Computed values

Au1 Ba2 O6 Y1 in Fm$\bar{3}$m, point defect $\mathrm{Vac_{Y}}^{×}$, 40-atom supercell by mBEEF -> total spin magnetic moment of the cell 3 μ_B, highest spin moment of any atom 0.335 μ_B
Ca2 Cu1 La1 in P4mm by PET-MAD-S 1.6 (machine-learned potential) -> enthalpy of formation -0.02 eV atom⁻¹
Cd4ZnSe5 in I-4 by PET-OMat-S (machine-learned potential) -> atomic volume 28.5 Å^3/atom
Ga1 Li1 S2 in I$\bar{4}$2d by HSEsol -> hole effective mass (harmonic mean over directions) 0.574 m0